DFT results

GGA-PBEsol run on RbAgPtF6 (P312), neutral Ag interstitial, 27-atom cell (remark: doubtful) finished: total magnetization of the cell = 0.407 μB, highest spin magnetic moment among all atomic sites = 0.048 μB
LDA run on HfPt2Au (P4/mmm, tetragonal) finished: electronic density of states near the Fermi level (within about 0.2 eV) = 0.275 states/eV per atom, mean carrier speed at the Fermi energy = 7.240 10⁵ m/s
GGA-PBEsol run on HfNb6Mo2, film with its surfaces parallel to the (001) planes, about 9 Å thick (on the ordered crystal's own axes), with Ta for the outermost Nb finished: electronic density of states near the Fermi level (within about 0.2 eV) = 0.999 states/eV per atom
HSE run on Ti3Nb2Ge3 (P63/mcm, hexagonal), hafnium on the titanium site, 1 in 12 finished: electronic density of states near the Fermi level (within about 0.4 eV) = 0.495 states/eV per atom
MS-B86bl run on In4GaAlP6 (P3m1, trigonal), neutral phosphorus vacancy (site 4 of 6), 48-atom cell (remark: doubtful) finished: total magnetization of the cell = 0.333 μB, highest spin magnetic moment among all atomic sites = 0.053 μB
LDA run on In2Al5P3As4 (R3m, rhombohedral), silicon on the phosphorus site (next to 4 Al), 1 in 9 (remark: doubtful: it includes the strain energy of another functional's geometry) finished: energy of substitution = 2.35 eV
MS0 run on (110) Rh5Pt surface (P4/mmm, tetragonal), 3.8 Å film finished: calculated VBM–CBM gap = 0.00 eV
r2SCAN+D3(BJ) run on TaMoS4 (P-6m2, hexagonal), neutral molybdenum vacancy, 24-atom cell, from the pure elements finished: formation energy = 7.11 eV